Task: estimate the r2SCAN result for N_O-F complex near the a-Al<sub>2</sub>O<sub>3</sub>/a-InGaZnO<sub>4</sub> interface (a-InGaZnO<sub>4</sub> side of interface 1, d = 6.5 Å) (remark: one site in one model; includes a wider rearrangement of the stack; an unsure charge correction; its depth differs with its charge; not checked against measurements).
Answer: E<sub>b</sub> (positive if bound) vs. interstitial F 6.3 Å into amorphous InGaZnO<sub>4</sub>, E<sub>F</sub> at the valence band maximum of amorphous InGaZnO<sub>4</sub> 1.90 eV and binding energy relative to interstitial F 6.3 Å into amorphous InGaZnO<sub>4</sub>, bound positive, midgap Fermi level of amorphous InGaZnO<sub>4</sub> 1.17 eV